* Al–I bond scission in Al(Me-amd)I2* yielding Al(Me-amd)I* + I* on the Al/Ir termination of IrAl(110), Me-amd: N,N'-dimethylacetamidinate: harmonic transition-state theory on r2SCAN+rVV10//rev-vdW-DF2 (remark: the same calculation in rev-vdW-DF2 missed its lab check on barriers; an adsorbate has partly split; the barrier may be too low, as DFT didn't follow the whole path) log10 of the forward rate constant in s⁻¹ (200 °C) 11.9, log10 of the forward rate constant in s⁻¹ (300 °C) 12.1, log10 of the forward rate constant in s⁻¹ (400 °C) 12.2
* polar orthorhombic (Pca21) HfO2 with Tb on 6.25% of the cation sites and compensating vacancies on 1.56% of the O sites, stress-free, one quasi-random Hf30Tb2O63 cell, uniform polarization reversal with the polar and spacer layers swapping roles: HSE06 on r2SCAN+rVV10 geometries (remark: not checked against measurements; may be too low, as this method's own top may lie elsewhere; another path to the same state is lower) switching barrier 51.8 meV per formula unit
* clean β-Ga2O3(010) surface, C atom (in C5H7O2; bonded to O and 2 C; one of 2 alike) of reacted acetylacetone (enol) (split into C5H7O2 (on Ga) and H (on O)), coverage 0.73 per nm²: r2SCAN ΔSCF on r2SCAN+rVV10 geometries (remark: not checked against measurements; the surface is metastable, as it has a lower form; other products may be lower; less sure, as electrons probably drifted into a level that the hole pulls down) core-level C 1s binding-energy shift (relative to C bonded to O and 2 C in gaseous Hacac, C-O 1.25 Å, C-C 1.43 to 1.50 Å) 0.43 eV, final-state (screening) part of the C 1s shift (relative to C bonded to O and 2 C in gaseous Hacac, C-O 1.25 Å, C-C 1.43 to 1.50 Å) -1.36 eV
* α-quartz GeO2 in P3121, Si on Ge's site, charge 0, C2 symmetry, atom: the defect's Si, with 4 O as neighbours: r2SCAN single-atom (Einstein) wavenumber (stiffest axis, with all other atoms held) 687 cm-1, single-atom (Einstein) wavenumber (middle axis, with all other atoms held) 654 cm-1, single-atom (Einstein) wavenumber (softest axis, with all other atoms held) 644 cm-1